First-principles data

ordered RbCl0.8I0.2 (P4/mmm, #123), at the lattice parameters of Cs5Cl4I / PBE / lowest ω_opt(Γ) (< 0 if imaginary) -27.18 cm-1
ordered Ga0.5In0.5BAs2 (P4/mmm, #123) / PET-OMAD-S (machine-learned potential) / lowest ω_opt(Γ) (< 0 if imaginary) -245.4 cm-1
t-Te / RPBE+D3 / lowest ω_opt(Γ) (< 0 if imaginary) 82.18 cm-1
B1 InN, (001) in-plane biaxial strain of +1.5% / LAK / lowest ω_opt(Γ) (< 0 if imaginary) 241.9 cm-1